When Mo1 O7 S1 W3 [Pm, No. 6] is calculated with DFT-LDA (remark: doubtful: it includes the strain energy of another functional's geometry), the energy of mixing from W3MoS8 and W3MoO8 in the Pmm2 structure is 29.44 meV/atom.